Computed values

HSE06 ΔSCF on r²SCAN+rVV10 geometries gives a surface Ga atom (bonded to 3 O, and to Cl of the adsorbate; 1.1 Å below the adsorbate-free surface's top heavy atom) beside reacted SiHCl3 (split into Cl2HSi (on O and Zn) and Cl (on Ga)) on bare amorphous InGaZnO4 (coverage 0.86 per nm²) (remark: its lab check passed, but had no case like this; one small patch, and a learned potential made the glass; its calibration, in a metal, may not carry over; other products may be lower) a Ga 2p3/2 core ionization energy (relative to the vacuum level of the surface with no adsorbate, calibrated using one experimental peak) of 1123.84 eV.